| Formula | Space group | Theory | Volume [Å³/atom] |
|---|---|---|---|
| CaHAs | Pnma | PET-MAD-S 1.6 (machine-learned potential) | 19.0 |